DFT results

According to r2SCAN+SOC, Zr4Ta4SiGe3 in Pm, no. 6 has a mean density of states in a window of roughly ±0.4 eV centred on EF of 0.510 states/eV per atom.
At the r²SCAN level, Nb2P in Pnma, no. 62 shows a mean density of states in a window of roughly ±0.4 eV centred on EF of 0.571 states/eV per atom.